Computed values

## antifluorite Na<sub>2</sub>Se, +2% isotropic strain within the (110) plane
GLLB-SC results
effective mass of electrons: 0.31 m_0

## BaCaSn<sub>2</sub>O<sub>6</sub> (#225)
PBE results
effective mass of electrons: 0.17 m_0

## PbLa2TiO6 (R32), at 6 GPa
r²SCAN+rVV10 results
effective mass of electrons: 2.94 m_0

## TiZrO4 (Pc)
RPBE results
remark: doubtful
effective mass of electrons: 1.91 m_0

## W<sub>3</sub>MoO<sub>12</sub> (#25), +1.5% isotropic strain within the (001) plane
PBE results
remark: doubtful
effective mass of electrons: 0.24 m_0

## InAlN<sub>2</sub> (#156)
r²SCAN results
effective mass of electrons: 0.18 m_0

## Mg<sub>2</sub>ZrTiO<sub>6</sub> (#107)
PBEsol results
effective mass of electrons: 0.50 m_0

## cubic perovskite CsPbBr<sub>3</sub>, under uniaxial strain of +2.4% in the [110] direction, other dimensions fixed
PBE results
effective mass of electrons: 0.24 m_0

## K<sub>5</sub>AuAs<sub>2</sub> (#194), +1.6% isotropic strain within the (10-10) plane
PBEsol results
remark: doubtful: the gap is so narrow that the bands may be inverted
effective mass of electrons: 0.22 m_0

## cubic perovskite CdCsF3 (Pm-3m), +3.6% [001] uniaxial strain
GLLB-SC results
effective mass of electrons: 0.48 m_0

## Cs<sub>4</sub>PtPd (#166)
r²SCAN results
effective mass of electrons: 0.54 m_0

## Mo<sub>3</sub>WTe<sub>8</sub> (#44), -1% isotropic strain within the (010) plane
rev-vdW-DF2 results
remark: doubtful
effective mass of electrons: 0.45 m_0